Compound  System  Theory  Remark  Minimum energy thermochemically required for the reaction at 0 K [eV]
gas-phase ion-pair dissociation e⁻ + SnH(CF3) → Sn(CF3)⁺ + H⁻ + e⁻  -  CCSD(T)//ωB97X-D3(BJ)  not checked against measurements  9.60
FeI(CO)3⁺ + CO + 2e⁻ channel in electron ionization of gas-phase FeI(CO)4  -  PBE0-D3(BJ)//ωB97X-D3(BJ)  not checked against measurements; a ground state's spin is unsure  8.99
the gas-phase dissociative electron attachment e⁻ + CHF2CHF → CHF2⁻ + CHF  parent molecule: 1,2,2-trifluoroethyl radical  PBE0-D3(BJ)//ωB97X-D3(BJ)  not checked against measurements  3.48
gas-phase negative ion formation via e⁻ + HfOF → HfF⁻ + O  -  PBE0-D3(BJ)//ωB97X-D3(BJ)  not checked against measurements  7.08
e + CF3CH2I → F + CH2ICF2+ + 2e (dissociative ionization, gas phase)  parent molecule: 1,1,1-trifluoro-2-iodoethane  B2GP-PLYP-D3(BJ)//ωB97X-D3(BJ)  this method's mean absolute error is over its lab check's limit  12.83
electron ionization of gaseous Sn(NCO)4 with neutral loss of Sn(NCO)3 to leave NCO⁺ and 2 free electrons  -  r2SCAN-D4//ωB97X-D3(BJ)  not checked against measurements  15.03
the gas-phase dissociative electron attachment e⁻ + Ta(NtBu)(NEt2) → Ta(NtBu)⁻ + NEt2  -  r2SCAN-D4//ωB97X-D3(BJ)  not checked against measurements  3.12
gas-phase ion-pair dissociation e⁻ + FeBr(CO) → Fe(CO)⁺ + Br⁻ + e⁻  -  r2SCAN-D4//ωB97X-D3(BJ)  not checked against measurements  8.04
gas-phase ion-pair formation e⁻ + Fe(chd)(CO)2 → Fe(CO)2⁻ + chd⁺ + e⁻  chd: 1,3-cyclohexadiene  PBE0-D3(BJ)//ωB97X-D3(BJ)  not checked against measurements; the double hybrid and the other functionals disagree; a ground state's spin is unsure  8.57
the gas-phase dissociative ionization e⁻ + Ru(OH)4 → Ru(OH)3⁺ + OH + 2 e⁻  -  r2SCAN-D4//ωB97X-D3(BJ)  not checked against measurements  11.14
gas-phase dissociative ionization e⁻ + AlH(nBu) → Al(nBu)⁺ + H + 2 e⁻  -  CCSD(T)//ωB97X-D3(BJ)  not checked against measurements  9.29
gas-phase dissociative ionization e⁻ + AlCl(OSiMe3) → AlCl⁺ + OSiMe3 + 2 e⁻  -  ωB97M-V//ωB97X-D3(BJ)  not checked against measurements  12.76
gas-phase dissociative ionization e⁻ + Ti(SMe)4 → Ti(SMe)3 + SMe⁺ + 2 e⁻  -  ωB97M-V//ωB97X-D3(BJ)  not checked against measurements  11.95
e + HfCl3(OH) → Cl + HfCl2(OH)+ + 2e (dissociative ionization, gas phase)  -  PBE0-D3(BJ)//ωB97X-D3(BJ)  not checked against measurements  12.55
the gas-phase dissociative electron attachment e⁻ + CF3SH → CF3S⁻ + H  parent molecule: trifluoromethanethiol  B2GP-PLYP-D3(BJ)//ωB97X-D3(BJ)  not checked against measurements  0.47
gas-phase ion-pair formation e⁻ + GeHMe3 → GeMe3⁺ + H⁻ + e⁻  -  B2GP-PLYP-D3(BJ)//ωB97X-D3(BJ)  not checked against measurements  9.31
gas-phase dissociative ionization e⁻ + InMe2Cl → InMeCl⁺ + CH3 + 2 e⁻  -  CCSD(T)//ωB97X-D3(BJ)  not checked against measurements  9.63
gas-phase dissociative electron attachment e⁻ + TiCl4(PMe3) → TiCl3(PMe3)⁻ + Cl  -  PBE0-D3(BJ)//ωB97X-D3(BJ)  not checked against measurements  1.72
the gas-phase dissociative electron attachment e⁻ + AgMe → Ag + CH3⁻  -  ωB97M-V//ωB97X-D3(BJ)  not checked against measurements  1.81
gas-phase negative ion formation via e⁻ + WCl4Br → WCl3Br⁻ + Cl  -  B2GP-PLYP-D3(BJ)//ωB97X-D3(BJ)  not checked against measurements  0.75
gas-phase dissociative ionization e⁻ + BMe(OEt) → B(OEt)⁺ + CH3 + 2 e⁻  -  B2GP-PLYP-D3(BJ)//ωB97X-D3(BJ)  not checked against measurements  10.99
the gas-phase dissociative electron attachment e⁻ + SeBr3 → SeBr2 + Br⁻  -  r2SCAN-D4//ωB97X-D3(BJ)  not checked against measurements  -2.20
gas-phase ion-pair formation e⁻ + GeH(NMe2) → Ge(NMe2)⁺ + H⁻ + e⁻  -  ωB97M-V//ωB97X-D3(BJ)  not checked against measurements  8.58
F⁺ fragment ion production via e⁻ + SnF4(AsH3) → SnF3(AsH3) + F⁺ + 2e⁻ in the gas phase  -  B2GP-PLYP-D3(BJ)//ωB97X-D3(BJ)  not checked against measurements  21.99
gas-phase ion-pair formation e⁻ + BCl(OiPr) → BCl⁻ + OiPr⁺ (rearranged) + e⁻  -  CCSD(T)//ωB97X-D3(BJ)  not checked against measurements  9.92
gas-phase dissociative electron attachment e⁻ + Ta(NEtMe)2 → Ta(NEtMe) + NEtMe⁻  -  B2GP-PLYP-D3(BJ)//ωB97X-D3(BJ)  not checked against measurements; spin-contaminated  3.55
gas-phase dissociative electron attachment e⁻ + InMeCl2 → InCl2⁻ + CH3  -  PBE0-D3(BJ)//ωB97X-D3(BJ)  not checked against measurements  -0.64
the gas-phase dissociative electron attachment e⁻ + CrO2(OH) → CrO2⁻ + OH  -  PBE0-D3(BJ)//ωB97X-D3(BJ)  not checked against measurements; the double hybrid and the other functionals disagree  1.32
e + PH2Cl → Cl + PH2+ + 2e (dissociative ionization, gas phase)  -  r2SCAN-D4//ωB97X-D3(BJ)  not checked against measurements  13.41
gas-phase dissociative ionization e⁻ + HfF2(NMe2)2 → HfF2(NMe2) + NMe2⁺ + 2 e⁻  -  ωB97M-V//ωB97X-D3(BJ)  not checked against measurements; a ground state's spin is unsure; the ion is taken intact, though it has a lower isomer  12.86
e + SF3 → F + SF2+ + 2e (dissociative ionization, gas phase)  -  CCSD(T)//ωB97X-D3(BJ)  not checked against measurements  12.37
the gas-phase ion-pair formation e⁻ + CF3NO → CF3⁻ + NO⁺ + e⁻  parent molecule: trifluoronitrosomethane  B2GP-PLYP-D3(BJ)//ωB97X-D3(BJ)  not checked against measurements  9.19